First-principles data

One impact of a neutral 25 eV Xe atom on pristine TiN(100) (incident along the normal, on a line that passes 1.08 Å from N at the top and 1.12 Å from Ti 0.2 Å below the top, slab at 0 K, at the moment of the greatest force on the projectile) was studied in r2SCAN molecular dynamics (remark: one trajectory, not a mean), where its net force on the projectile equals 22.7 eV/Å, its rNN(projectile–Ti) equals 2.04 angstrom, its depth z of the projectile (z = 0 at the topmost host atom, z > 0 below) equals -1.26 angstrom and its kinetic energy (KE) of the impinging particle equals 10.19 eV.
One impact of a neutral 50 eV Ar atom on Si(100)-2×1 fully covered by Br-Si-Si-Br dimers (incident at 30° from the normal, on a line that passes 1.73 Å from Br 2.1 Å above the top and 1.54 Å from Si 1.2 Å below the top, slab at 0 K, at the moment of the greatest force on the projectile) was studied in r2SCAN molecular dynamics (remark: one trajectory, not a mean), where its net force on the projectile equals 57.8 eV/Å, its rNN(projectile–Si) equals 1.43 angstrom and its kinetic energy (KE) of the impinging particle equals 9.96 eV.
Within r2SCAN molecular dynamics, one impact of a neutral 50 eV Ar atom on β-Si3N4(0001) with 6.0 NH2 and 6.0 NH per nm², after adding 5.3 HCl per nm² (incident along the normal, aimed at a point 0.1 Å from the highest Si atom, on a line that passes 1.22 Å from H 4.1 Å above the top and 0.33 Å from H 3.1 Å above the top, slab at 0 K, at the moment of the greatest force on the projectile) (remark: one trajectory, not a mean) is found to have a net force on the projectile of 27.9 eV/Å, a rNN(projectile–H) of 1.52 angstrom and a depth z of the projectile (z = 0 at the topmost host atom, z > 0 below) of -4.26 angstrom.
Within r2SCAN molecular dynamics, one impact of a neutral 25 eV Ar atom on AlN(0001) with a 75:25 NH2/NH3 termination of the top Al atoms (incident along the normal, aimed at a point 0.1 Å from the highest Al atom, on a line that passes 0.75 Å from H 0.6 Å above the top and 0.90 Å from H 0.5 Å above the top, slab at 0 K, at the moment of the greatest force on the projectile) (remark: one trajectory, not a mean) is found to have a net force on the projectile of 21.5 eV/Å, a rNN(projectile–N) of 1.76 angstrom and a depth z of the projectile (z = 0 at the topmost host atom, z > 0 below) of -1.47 angstrom.
Within r2SCAN molecular dynamics, one impact of a neutral 25 eV Ar atom on bare Mo(110) (incident along the normal, aimed at a point 0.1 Å from the highest Mo atom, on a line that passes 0.10 Å from Mo at the top and 1.47 Å from Mo 2.1 Å below the top, slab at 0 K, at the moment of the greatest force on the projectile) (remark: one trajectory, not a mean) is found to have a net force on the projectile of 67.5 eV/Å, a rNN(projectile–Mo) of 1.52 angstrom, a depth z of the projectile (z = 0 at the topmost host atom, z > 0 below) of -1.42 angstrom and a kinetic energy (KE) of the impinging particle of 2.02 eV.
One impact of a neutral 25 eV Ar atom on initially bare monoclinic HfO2(-111), after adding 10.7 HF per nm² (incident along the normal, aimed at a point 0.1 Å from the highest Hf atom, on a line that passes 1.08 Å from F 1.5 Å above the top and 1.79 Å from F 0.9 Å above the top, slab at 0 K, at the moment of the greatest force on the projectile) was studied in r2SCAN molecular dynamics (remark: one trajectory, not a mean), where its net force on the projectile equals 35.0 eV/Å, its rNN(projectile–Hf) equals 1.79 angstrom and its depth z of the projectile (z = 0 at the topmost host atom, z > 0 below) equals -1.71 angstrom.